DFT results

A Mo atom (bonded to 2 O and 2 Cl, and to F of the surface) of intact adsorbed MoO2Cl2 on (0001)-oriented AlN with three-quarters of a monolayer of fluorine atoms, referenced to the topmost aluminum layer (adsorbate coverage of 1.00 per nm²) was studied in r²SCAN ΔSCF on r²SCAN+rVV10 geometries (remark: not checked against measurements; the slab has an unscreened polarization field; a bond of the surface opens; less sure for a transition metal in a compound), where its ΔE_initial(Mo 3d5/2) relative to Mo bonded to 2 O and 2 Cl in MoO2Cl2(g) equals 2.22 eV.